hybrid DFT (HSE06) gives BaNbO2N (space group P4mm, #99) an electronic permittivity of 5.04, a refractive index of 2.24, a birefringence of 0.070, a reflectance below the gap of 0.147 and an electronic polarisability of 10.0 Å³ per formula unit.

DFT (r2SCAN) gives BeAlSiO4(OH) (space group P21/c) a strongest infrared line of 914 cm-1, a strongest infrared line's intensity of 771 km/mol, a total infrared intensity of 6874 km/mol and a highest polar longitudinal frequency of 3735 cm-1.

DFT (r2SCAN) gives BaNi2Al9 (space group P6/mmm, #191) a superconducting gap of 0.068 meV, a London penetration depth of 58 nm, a coherence length of 1300 nm, a Sommerfeld coefficient with phonon enhancement of 13 mJ/(K² mol of formula units), a states of both spins at Fermi level of 0.34 per eV per atom and a plasma energy of 4.1 eV.

DFT (r2SCAN) gives CuAuSn (space group I4/mmm) a mean on site force constant (Cu) of 66 N/m, a mean on site force constant (Au) of 98 N/m and a mean on site force constant (Sn) of 85 N/m.

r²SCAN+U and HSE06 gives ZnV3O8 (space group Iba2, #45) a highest polar longitudinal frequency of 1023 cm-1.

DFT (r2SCAN) gives the In 3d core level of CuAu-type In0.5Ga0.5P (reference: indium, in space group 139) a binding energy from the valence band top of 443.81 eV, a binding energy shift of -0.09 eV, an initial state part of the shift of -0.69 eV and a screening part of the shift of 0.60 eV.

r²SCAN+U gives La2FeGaO6 (space group P21/c, #14) (evaluated at temperature T = 600 K) a cubic forces at classical thermal displacements percent of harmonic of 20, a four phonon percent of heat carrying phonons scattering of 11 and a tunnelling percent of conductivity of 29.

r²SCAN+rVV10 gives ZnSnSbAs (space group I212121, #24) a rms displacement along one axis at 298 K (Zn) of 0.121 Å, a rms displacement along one axis at 298 K (Sn) of 0.106 Å, a rms displacement along one axis at 298 K (Sb) of 0.106 Å and a rms displacement along one axis at 298 K (As) of 0.104 Å.

DFT (r2SCAN) gives ZrRhSb (space group F-43m, #216) (evaluated at temperature T = 300 K) a lattice thermal conductivity of 20 W/(m K), an isotopically pure lattice thermal conductivity of 21 W/(m K), a lattice thermal conductivity in 100 nm grains of 12 W/(m K), a lattice thermal diffusivity of 11 mm²/s, an isochoric heat capacity of 1.88 MJ/(m³ K) and a heat capacity weighted anharmonic linewidth percent of frequency of 0.32.

HSE06+SOC predicts that electrons in Ag2ZnAlF7 (space group Imma) has a Seebeck coefficient at 300 K (doping 1e+18 per cm³) of -415 μV/K, a Seebeck coefficient at 300 K (doping 1e+19 per cm³) of -224 μV/K and a Seebeck coefficient at 300 K (doping 1e+20 per cm³) of -74 μV/K.

HSE06+SOC predicts that Ag2HgSiO4 (space group Fmm2, #42) has a undoped conductivity over relaxation time (a, 600 K) of 0.00015 ×10¹⁸ per Ω m s, a undoped conductivity over relaxation time (a, 900 K) of 0.010 ×10¹⁸ per Ω m s, a undoped conductivity over relaxation time (b, 600 K) of 0.00028 ×10¹⁸ per Ω m s, a undoped conductivity over relaxation time (b, 900 K) of 0.019 ×10¹⁸ per Ω m s, a undoped conductivity over relaxation time (c, 600 K) of 0.00015 ×10¹⁸ per Ω m s and a undoped conductivity over relaxation time (c, 900 K) of 0.0099 ×10¹⁸ per Ω m s.

DFT (r2SCAN) gives SrZnSi (space group P63/mmc, #194) a phonon energy below which half of the resistivity at 77 K lies of 19 meV.